Q: What does LDA give for delafossite PdCoO2 (R-3m, No. 166)?
A: The density of electronic states g(E) within roughly 0.2 eV on either side of the Fermi level is 0.155 states/eV per atom and the ⟨v_F⟩ is 5.478 10⁵ m/s.

Q: What does mBEEF give for ordered Mg0.25Cd0.25Zn0.5Se (P-42m, No. 111)?
A: The formation energy from the elements is -0.88 eV/atom.

Task: estimate the PBEsol result for PdInSb (Fmmm).
Answer: density of electronic states g(E) within roughly 0.2 eV on either side of the Fermi level 0.358 states/eV per atom, direction-averaged ω_p 5.839 eV and ρ × λ (directional average) 12.72 10⁻¹⁶ Ω m²

Task: estimate the SCAN result for Si3C (P3m1) (at 5 GPa).
Answer: V/N 14.1 Å³ per atom

Task: estimate the rSCAN result for A15 V3Ga (Pm-3n).
Answer: formation energy from the elements -0.22 eV/atom

Q: What does LDA give for Sb2SO6 (C2/c, No. 15) (remark: doubtful: it relaxed to a cell whose proportions differ from the given one's by over 8%)?
A: The formation energy from the elements is -1.47 eV/atom.

Task: estimate the r2SCAN result for In2GaBSb4 (Pmm2, No. 25).
Answer: formation energy from the elements 0.05 eV/atom

Q: What does HSE06+BSE give for KAlS2 (C2/c)?
A: The refractive index at 589 nm including excitonic effects is 2.092.

Q: What does HSE06 give for ordered Ba0.25Sr0.75Te (Cmmm, No. 65)?
A: The calculated direct gap E_g,dir is 2.425 eV.

Task: estimate the PBEsol result for CuNb2Sb3 (P-4m2, No. 115) (-0.75% uniaxial strain along [001]).
Answer: lowest ω_opt(Γ) (< 0 if imaginary) 92.21 1/cm

Q: What does SCAN+rVV10 give for SrCaPt2Ga (Imm2, No. 44)?
A: The density of electronic states g(E) within roughly 0.2 eV on either side of the Fermi level is 0.357 states/eV per atom.

Q: What does r2SCAN give for CsIn4Br5 (I4/m, No. 87)?
A: The formation energy from the elements is -1.06 eV/atom.